First-principles data

With MACE-MPA-0 (machine-learned potential), we obtain for Ti4RhIn (P4/mmm) (remark: without LO-TO splitting) a highest zone-center phonon frequency of 289 cm⁻¹.
With r2SCAN meta-GGA, we obtain for InCdBiCl6 (P312) a lowest optical phonon at the zone centre (negative if imaginary) of 28.44 cm⁻¹, a mean electronic relative permittivity of 3.624, a long-wavelength refractive index (mean over directions) of 1.904 and a birefringence (extraordinary less ordinary index) of -0.056.